Within harmonic transition-state theory on r2SCAN+rVV10//rev-vdW-DF2, ligand loss from Mo((CH3)3CN)2* to give Mo((CH3)3CN)* and (CH3)3CN* on Mo(321) (remark: the same calculation in rev-vdW-DF2 missed its lab check on barriers) is found to have a log10 of the forward rate constant in s⁻¹ at 200 °C of 6.1, a log10 of the forward rate constant in s⁻¹ at 300 °C of 7.4, a log10 of the forward rate constant in s⁻¹ at 400 °C of 8.3 and a log10 of the backward rate constant in site⁻¹ s⁻¹ at 300 °C and unit coverages of 6.0. Within harmonic transition-state theory on optB88-vdW//rev-vdW-DF2, the reaction RhCp(CO)2* + O* → RhCp(CO)* + CO2* on Rh(111) precovered with 5.1 O per nm² (1.57 nm² cell) (remark: the same calculation in rev-vdW-DF2 missed its lab check on clean surfaces' barriers; the barrier may be too high, as the path starts above the reactants' lowest state; may be too fast, as any rise to the separated fragments isn't counted) is found to have a log₁₀(k1/s⁻¹), forward step, per site with θ = 1 for each adsorbed reactant, T = 200 °C of -1.4, a log₁₀(k1/s⁻¹), forward step, per site with θ = 1 for each adsorbed reactant, T = 300 °C of 1.2 and a log₁₀(k1/s⁻¹), forward step, per site with θ = 1 for each adsorbed reactant, T = 400 °C of 3.0.